| Crystal | Space group | Functional | Calculated band gap [eV] |
|---|---|---|---|
| Ni3CdAl2 | No. 123 | SG4 | 0.00 |
| LuLiSn2 | P4/nmm | HSE | 0.00 |